crystal & symmetry & system & method & remark & result \\
\hline
Hf$_{2}$S$_{3}$Te & No. 12 & free-standing 2D crystal, thickness of 3 layers & HSE06+D3 & - & ionization energy 5.40 eV \\
Hf$_{4}$Co$_{7}$Ge$_{6}$ & No. 229 & hafnium-site tantalum (TaHf), 1 out of 8 & TM & doubtful: it includes the strain energy of another functional's geometry & substitution energy E$_{sub}$ 1.34 eV \\